Simulation summary

According to DFT-r2SCAN, Nb7Ru6B8 (P6/m) has a percent change of axes for 1 percent of volume (a) of 0.33 and a percent change of axes for 1 percent of volume (c) of 0.35.
At the DFT-r2SCAN level, hexagonal LaAuIn (#189) shows a percent change of axes for 1 percent of volume (a) of 0.40 and a percent change of axes for 1 percent of volume (c) of 0.20.
According to DFT-r2SCAN, monoclinic InAl2N3 (#9) has a percent change of axes for 1 percent of volume (a) of 0.33, a percent change of axes for 1 percent of volume (b) of 0.32 and a percent change of axes for 1 percent of volume (c) of 0.35.
According to DFT-r2SCAN, Sn3Ge (P-4m2) has a percent change of axes for 1 percent of volume (a) of 0.34 and a percent change of axes for 1 percent of volume (c) of 0.32.
At the DFT-r2SCAN level, orthorhombic Sr3Sn2O7 (#63) shows a percent change of axes for 1 percent of volume (a) of 0.33, a percent change of axes for 1 percent of volume (b) of 0.30 and a percent change of axes for 1 percent of volume (c) of 0.37.
According to DFT-r2SCAN, melilite-type Sr2ZnGe2OS6 has a percent change of axes for 1 percent of volume (a) of 0.31 and a percent change of axes for 1 percent of volume (c) of 0.38.
According to DFT-r2SCAN, tetragonal LaNi2Ge2 (#139) has a percent change of axes for 1 percent of volume (a) of 0.27 and a percent change of axes for 1 percent of volume (c) of 0.45.
According to DFT-r2SCAN, δ′-Ti2N has a percent change of axes for 1 percent of volume (a) of 0.29 and a percent change of axes for 1 percent of volume (c) of 0.43.
According to DFT-r2SCAN, monoclinic Bi2O2(SO4) (#15) has a percent change of axes for 1 percent of volume (a) of 0.16, a percent change of axes for 1 percent of volume (b) of 0.50 and a percent change of axes for 1 percent of volume (c) of 0.33.
At the DFT-r2SCAN level, tetragonal Sr2IrO4 (#139) shows a percent change of axes for 1 percent of volume (a) of 0.30 and a percent change of axes for 1 percent of volume (c) of 0.39.
According to DFT-r2SCAN, H-type La2Si2O7 (P-1) has a percent change of axes for 1 percent of volume (a) of 0.28, a percent change of axes for 1 percent of volume (b) of 0.38 and a percent change of axes for 1 percent of volume (c) of 0.27.
At the DFT-r2SCAN level, hexagonal NbCrSi (#189) shows a percent change of axes for 1 percent of volume (a) of 0.33 and a percent change of axes for 1 percent of volume (c) of 0.34.
According to DFT-r2SCAN, tetragonal Zr4CuP (#124) has a percent change of axes for 1 percent of volume (a) of 0.31 and a percent change of axes for 1 percent of volume (c) of 0.38.
At the DFT-r2SCAN level, monazite-type BiPO4 (P21/c) shows a percent change of axes for 1 percent of volume (a) of 0.25, a percent change of axes for 1 percent of volume (b) of 0.34 and a percent change of axes for 1 percent of volume (c) of 0.20.
According to DFT-r2SCAN, rhombohedral AgInS2 (#166) has a percent change of axes for 1 percent of volume (a) of 0.29 and a percent change of axes for 1 percent of volume (c) of 0.43.
According to DFT-r2SCAN, tetragonal LaPt2SnSi (#129) has a percent change of axes for 1 percent of volume (a) of 0.42 and a percent change of axes for 1 percent of volume (c) of 0.16.
According to DFT-r2SCAN, rhombohedral Ba2Mg17 (#166) has a percent change of axes for 1 percent of volume (a) of 0.34 and a percent change of axes for 1 percent of volume (c) of 0.32.
At the DFT-r2SCAN level, hexagonal ScAuSi (#187) shows a percent change of axes for 1 percent of volume (a) of 0.24 and a percent change of axes for 1 percent of volume (c) of 0.52.
At the DFT-r2SCAN level, alpha-Li3N shows a percent change of axes for 1 percent of volume (a) of 0.33 and a percent change of axes for 1 percent of volume (c) of 0.34.
At the r2SCAN+rVV10 level, CdAs2 (I4122) shows a percent change of axes for 1 percent of volume (a) of 0.42 and a percent change of axes for 1 percent of volume (c) of 0.16.
At the DFT-r2SCAN level, MoP2 (Cmc21) shows a percent change of axes for 1 percent of volume (a) of 0.37, a percent change of axes for 1 percent of volume (b) of 0.27 and a percent change of axes for 1 percent of volume (c) of 0.36.
According to DFT-r2SCAN, SrMgSn (Pnma) has a percent change of axes for 1 percent of volume (a) of 0.32, a percent change of axes for 1 percent of volume (b) of 0.22 and a percent change of axes for 1 percent of volume (c) of 0.45.
At the r2SCAN+rVV10 level, tetragonal Cu2InAlTe4 (#82) shows a percent change of axes for 1 percent of volume (a) of 0.33 and a percent change of axes for 1 percent of volume (c) of 0.33.
According to DFT-r2SCAN, monoclinic Y2WO6 (#13) has a percent change of axes for 1 percent of volume (a) of 0.37, a percent change of axes for 1 percent of volume (b) of 0.27 and a percent change of axes for 1 percent of volume (c) of 0.32.